Calculated properties

the study of doping limits (r2SCAN, against HSE06's band edges) run on Pb2P2S6 in P21/c finished: upper limit of the Fermi level under n-type doping, measured down from the CBM = 0.79 eV
band alignment (HSE06, as a correction to r2SCAN+rVV10) run on Sb3AsO6(110) surface in P-1, No. 2, against: water finished: CBM energy above the H⁺/H₂ level at pH 7 (HSE06) = 1.55 eV, band-edge overpotential for oxygen evolution χ(O₂) at pH 7 (HSE06) = 0.43 eV, min(HER margin, OER margin) at pH = 7 (HSE06, most stable surface) = 0.43 eV
r²SCAN run on Na2ZrTeO6 in R3, No. 146 finished: rigidity modulus = 39 GPa, Young's modulus of elasticity = 99 GPa
HSE run on CaY15NiIn15O48 in P1, No. 1 finished: enthalpy of formation = -2.55 eV atom⁻¹